First-principles data

one Mg atom on free-standing monolayer 1T-SnS2 with one S vacancy in the upper face
functional: RPBE on r2SCAN+rVV10 geometries
remark: the same calculation in r2SCAN+rVV10 missed its lab check; a lower state that displaces an atom of the sheet isn't counted
binding energy (at its deepest site, against the free atom, positive if bound): 2.33 eV
energy relative to an adatom on the pristine sheet (at its deepest site): -0.59 eV

amorphous indium zinc oxide with an atomic In:Zn ratio of 1:3, Zn atom (bonded to 4 O; to 5 O without the defect; 3.93 Å from the defect) at an O vacancy with one H 4.1 Å away (charge -1; as H on metal; the missing O was bonded to 1 In and 3 Zn; the metals nearest to the vacant site are In at 1.4 Å, Zn at 1.8 Å, Zn at 2.1 Å, Zn at 2.7 Å and Zn at 3.3 Å)
functional: r²SCAN
remark: such values missed their lab check; a learned potential made the glass; it may ionize in a larger cell; metals trap two of the electrons, and in HSE06 such forms are almost never as stable as charge +1; the sign means little, as η is near 1
quadrupole coupling C_Q of ⁶⁷Zn: -16.9 MHz
field-gradient asymmetry η: 0.91

anatase TiO2 (I41/amd), Cr on Ti's site, charge 0, spin 1, about C2v symmetry, nucleus: Cr with 6 O at 1.77 to 2.06 Å, part of the defect and with the most spin
functional: HSE06
remark: transition-metal guests' couplings missed their lab check; the orbital term is left out, and may be large
isotropic ⁵³Cr hyperfine coupling a: 30.0 MHz
axial ⁵³Cr hyperfine coupling b (A∥ = a + 2b): -13.2 MHz

gas-phase dissociation SiF3(iPr-amd)⁻ → SiF2(iPr-amd)⁻ (rearranged) + F, iPr-amd: N,N'-diisopropylacetamidinato
functional: ωB97M-V//ωB97X-D3(BJ)
remark: not checked against measurements; the ion is at best metastable; a dipole-bound anion wouldn't show in this basis
dissociation energy at 0 K: 5.01 eV